Simulation summary

hafnium oxide (space group Pca21, no. 29), Mg-Si pair (Mg_{Hf}–Si_{Hf})
functional: PBE0
remark: the host may rearrange around Mg_Hf–Si_Hf(0); the host may rearrange around Mg_Hf(0)
E_bind (energy released on pairing) for (Mg_{Hf}–Si_{Hf})⁰ from Mg_{Hf}⁰ + Si_{Hf}⁰: 1.68 eV